With GGA-PBE, we obtain for a neutral missing arsenic atom (V_{As}) (site 2 of 2) in ordered AlP0.5As0.5 [P3m1] (32 atoms per supercell) (remark: doubtful: the moment doesn't fit the electron count, so bands are partly filled on this k-mesh) a net μ_spin per cell of 0.777 μB and a maximum atom-resolved spin moment of 0.047 μB. Calculations on lanthanum-site barium (Ba_{La}) in La2 O3 [C2/m] (25% Ba doping, -4.5% biaxial strain in the (11-20) plane) with WC (remark: doubtful) yield a net μ_spin per cell of 0.000 μB and a maximum atom-resolved spin moment of 0.000 μB. With r2SCAN+rVV10, we obtain for a neutral missing molybdenum atom (V_{Mo}) (next to 3 Se and 3 Te) in ordered MoSe1.5Te0.5 [P3m1] (24 atoms per supercell) (remark: doubtful: the moment doesn't fit the electron count, so bands are partly filled on this k-mesh) a net μ_spin per cell of 0.745 μB and a maximum atom-resolved spin moment of 0.081 μB. With GGA-PBE, we obtain for neutral antisite zinc on the sulfur sublattice (Zn_{S}) in ordered ZnS0.5Se0.5 [R3m] (28 atoms per supercell) a net μ_spin per cell of 2 μB and a maximum atom-resolved spin moment of 0.239 μB.